[GGA-PBE] CN₃Nb₂Ti₂ (I4/mmm) (remark: doubtful: it includes the strain energy of another functional's geometry): ΔE_mix vs. P4/mmm NbTiN₂ and P4/mmm NbTiC₂ = -10.82 meV/atom